Simulation summary

BaCd(SO4)2 [C2/m, no. 12] / DFT-HSE06 / theoretical E_g: 6.36 eV
CeYAl2O6 [Pmc21, no. 26] / DFT-PBE / net spin moment: 0.10 Bohr magnetons per atom
BaMnBiF [P4/nmm, no. 129] / r2SCAN+rVV10 / enthalpy of formation: -1.98 eV per atom
3R-Gd2CBr2 / r2SCAN+rVV10 / D_calc: 6.64 g/cc / E_hull (compound itself excluded from the hull): 14 meV per atom / cohesive energy of the solid: 5.31 eV per atom
K3BSe3 [P21/m, no. 11] / r2SCAN+rVV10 / net spin moment: 0.00 Bohr magnetons per atom
BaNi2F6 [Fm-3m] / PBEsol+U / wavenumber of the strongest IR band: 461 cm^-1 / integrated intensity of the strongest infrared band: 1151 km/mol per formula unit / total IR intensity per unit volume: 16.77 km/mol per Å³ / ratio of strongest-line to total infrared intensity (I_max/I_tot): 54 % / maximum phonon frequency ω_max at the Gamma point (no NAC): 552 cm^-1
CoNi5 [C2/m, no. 12] / DFT-r2SCAN / V/N: 10.5 Å^3/atom
MnSe2O5 [Pbcn, no. 60] / r2SCAN+U / D_calc: 4.22 g/cc / E_hull (compound itself excluded from the hull): -22 meV per atom; vs experiment: density 4.2 g/cm³ (ZnSe2O5 type, single crystal)
TaCoNi [Imma, no. 74] / DFT-PBE / V/N: 12.8 Å^3/atom
Ti3Ge [Pm-3n] / DFT-PBE / theoretical E_g: 0.00 eV
TiTaGaC [R3m, no. 160] / DFT-r2SCAN / D_calc: 9.29 g/cc / cohesive energy of the solid: 6.47 eV per atom / electronic DOS g(E_F): 0.30 per eV per atom
orthorhombic LaTaO4 / r2SCAN+rVV10 / enthalpy of formation: -3.56 eV per atom